Calculations on the (10-11) surface of Sn4SbP2 in R-3m (10.5 Å film) with HISS (remark: doubtful: it includes the strain energy of another functional's geometry) yield a surface energy per unit area of 0.42 J/m².

With BEEF-vdW, we obtain for the (100) La3Cu surface in Pnma (3.5 Å film) (remark: doubtful: it includes the strain energy of another functional's geometry) a surface energy per unit area of 0.99 J/m².

With HSE06, we obtain for the (001) Ca3VN3 surface in Cmcm (5.0 Å film) a surface energy per unit area of 0.85 J/m².

Calculations on the (110) SrSn4 surface in Cmcm (9.1 Å film) with r²SCAN+SOC (remark: doubtful: it includes the strain energy of another functional's geometry) yield a surface energy per unit area of 0.46 J/m².

With r2SCAN, we obtain for the (11-20) surface of BaGaGeH in P3m1 (10.8 Å film) a surface energy per unit area of 0.72 J/m².

Calculations on the (10-10) surface of LaScPd2Ga2 in P-3m1 (11.5 Å film) with r²SCAN+SOC yield a surface energy per unit area of 1.55 J/m².

With r²SCAN+SOC, we obtain for the (110) surface of Heusler ZrNi2Ga in Fm-3m (8.5 Å film) a surface energy per unit area of 1.66 J/m².

With HSE06, we obtain for the (10-10) surface of WCoGe in P-62m (20.7 Å film) (remark: doubtful: it includes the strain energy of another functional's geometry) a surface energy per unit area of 2.04 J/m².

With HSE06, we obtain for the (10-10) Mg6MnGa2 surface in P-62m (20.8 Å film) (remark: not the ground state; doubtful: it includes the strain energy of another functional's geometry) a surface energy per unit area of 0.69 J/m².

With r²SCAN+SOC, we obtain for the (100) V4NiGa surface in Cmmm (7.8 Å film) (remark: doubtful: it includes the strain energy of another functional's geometry) a surface energy per unit area of 2.45 J/m².

With PBEsol, we obtain for the (110) LaRhAl2 surface in Cmcm (11.8 Å film) a surface energy per unit area of 1.51 J/m².

Calculations on the (100) TiW2 surface in I4/mmm (11.0 Å film) with MACE-MPA-0 (machine-learned potential) yield a surface energy per unit area of 3.31 J/m².

Calculations on the (11-20) SrRuNiO6 surface in P312 (10.0 Å film) with PBEsol (remark: doubtful) yield a surface energy per unit area of 0.73 J/m².

Calculations on the (100) surface of SrPd4In6 in I-42m (10.5 Å film) with HSE06 (remark: doubtful: it includes the strain energy of another functional's geometry) yield a surface energy per unit area of 1.12 J/m².

Calculations on the (11-20) CoCuSn2 surface in P-6m2 (4.0 Å film) with PET-OMat-S (machine-learned potential) yield a surface energy per unit area of 0.97 J/m².

With r²SCAN+rVV10, we obtain for the (110) MgPtPdGe surface in F-43m (4.4 Å film) (remark: doubtful: it includes the strain energy of another functional's geometry) a surface energy per unit area of 1.03 J/m².

With r²SCAN+SOC, we obtain for the (001) Rh2WO6 surface in P4_2/mnm (18.0 Å film) a surface energy per unit area of 1.64 J/m².

Calculations on the (0001) Rh2Pt surface in P-3m1 (6.6 Å film) with SevenNet-l3i5 (machine-learned potential) yield a surface energy per unit area of 1.65 J/m².

With PBEsol, we obtain for the (10-11) Fe2Sb3 surface in R-3c (10.4 Å film) a surface energy per unit area of 1.33 J/m².

With r2SCAN, we obtain for the (010) surface of VMoO5 in Cm (3.7 Å film) a surface energy per unit area of 0.14 J/m².

Calculations on the (10-10) TaWGe surface in P-62m (12.2 Å film) with optB88-vdW (remark: doubtful: it includes the strain energy of another functional's geometry) yield a surface energy per unit area of 2.42 J/m².

Calculations on the (010) strontium metasilicate surface in Pna2_1 (5.6 Å film) with LDA (remark: doubtful: it includes the strain energy of another functional's geometry) yield a surface energy per unit area of 0.75 J/m².

Calculations on the (001) surface of Ti4NiAl7 in Immm (6.0 Å film) with HSE06 (remark: doubtful: it includes the strain energy of another functional's geometry) yield a surface energy per unit area of 1.93 J/m².

With r²SCAN+SOC, we obtain for the (100) barium trisulfide surface in Aea2 (13.7 Å film) a surface energy per unit area of 0.30 J/m².

Calculations on the (010) TaV4Ga3 surface in Immm (10.3 Å film) with r²SCAN+SOC (remark: doubtful: it includes the strain energy of another functional's geometry) yield a surface energy per unit area of 2.56 J/m².

With r²SCAN+SOC, we obtain for the (110) Ta4Nb2C5 surface in C2/m (4.5 Å film) (remark: doubtful: it includes the strain energy of another functional's geometry) a surface energy per unit area of 3.02 J/m².

Calculations on the (100) KCdAs surface in P4/nmm (4.5 Å film) with PET-OMat-S (machine-learned potential) yield a surface energy per unit area of 0.30 J/m².

Calculations on the (010) MnFe2Ga surface in Immm (6.0 Å film) with LDA (remark: doubtful: it includes the strain energy of another functional's geometry) yield a surface energy per unit area of 2.66 J/m².

With PET-OMat-S (machine-learned potential), we obtain for the (100) RuAsSe surface in P2_1 (11.2 Å film) a surface energy per unit area of 0.82 J/m².

Calculations on the (010) La6BiSe5 surface in C2/m (6.5 Å film) with r2SCAN yield a surface energy per unit area of 0.92 J/m².

With HISS, we obtain for the (100) Cs2Tl3Cl5 surface in C2/m (6.7 Å film) (remark: doubtful: it includes the strain energy of another functional's geometry) a surface energy per unit area of 0.16 J/m².

Calculations on the (11-20) BaSrZn2Sn2 surface in P-3m1 (4.6 Å film) with r2SCAN yield a surface energy per unit area of 0.74 J/m².